First-principles data

We ran DFT (r2SCAN) on Pt3FeSc2Si4 (P-4m2, #115) and found that its computed E_g (with SOC) is 0.00 eV.

We ran DFT (r2SCAN) on triplite lithium copper fluorosulfate and found that its 11 component of the elastic stiffness tensor in Voigt notation is 134 GPa, its 12 component of the elastic stiffness tensor in Voigt notation is 53.6 GPa, its 13 component of the elastic stiffness tensor in Voigt notation is 27.1 GPa, its 22 component of the elastic stiffness tensor in Voigt notation is 228 GPa, its 23 component of the elastic stiffness tensor in Voigt notation is 29.9 GPa and its 33 component of the elastic stiffness tensor in Voigt notation is 65.5 GPa.

When SnCuOS (P4/nmm, #129) is calculated with r2SCAN+rVV10, the Sn–O nearest-neighbor distance is 2.16 Å and the Cu–S nearest-neighbor distance is 2.30 Å.

When Ga2AuPtY (P4/nmm, #129) is calculated with DFT (r2SCAN), the D(E_F) with spin-orbit interaction is 0.47 per eV per atom.

We ran DFT (r2SCAN) on Cr4AgTl3O14 (C2/c, #15) and found that its ⟨V_Bader⟩(Tl) is 27.4 Å³, its ⟨V_Bader⟩(Ag) is 17.4 Å³, its ⟨V_Bader⟩(Cr) is 7.2 Å³ and its ⟨V_Bader⟩(O) is 15.6 Å³.

We ran r2SCAN+rVV10 on Sn2LiSbTe4 (P2/m, #10) and found that its Li–Te nearest-neighbor distance is 2.99 Å, its Sb–Te nearest-neighbor distance is 3.06 Å and its Sn–Te nearest-neighbor distance is 3.10 Å.

We ran DFT (r2SCAN) on Ag6SrF8 (R-3, #148) and found that its computed band gap is 1.19 eV.

When NpCuCsTe3 (Cmcm, #63) is calculated with r2SCAN+rVV10, the hole effective mass along [100] is 0.66 m_e, the hole effective mass along [001] is 2.5 m_e and the m_h* (∥ b) is 20 m_e.

We ran DFT (r2SCAN) on PdAu5Sn8 (I-4) and found that its 4d-projected electron count per Pd site in the occupied bands is 9.3, its occupied Pd 4d band centre relative to E_F is -3.21 eV, its 5d-projected electron count per Au site in the occupied bands is 9.6, its occupied Au 5d band centre relative to E_F is -4.85 eV, its 5s-projected electron count per Sn site in the occupied bands is 1.7 and its occupied Sn 5s band centre relative to E_F is -6.77 eV.

When Ba3Zn2Sn2 (C2/m) is calculated with DFT (r2SCAN), the ⟨V_Bader⟩(Ba) is 31.6 Å³, the ⟨V_Bader⟩(Zn) is 29.0 Å³ and the ⟨V_Bader⟩(Sn) is 46.5 Å³.

We ran DFT (r2SCAN) on Al4Au3MgSr2 (P-4m2, #115) and found that its bare intraband plasma frequency ħω_p is 4.94 eV, its smallest eigenvalue of the unscreened plasma frequency tensor is 3.60 eV, its lowest volume plasmon energy E_p is 12.30 eV, its Q_LSP (−ε′/ε″) at 633 nm is 0.65, its solar-weighted absorptance of an optically thick sample is 34 % and its luminous transmittance of a 10 nm thick film is 34 %.

When Ca11Re4O24 (I41) is calculated with DFT (r2SCAN), the μ_0M_s is 0.047 T and the spin polarization ratio at the Fermi level is 87 %.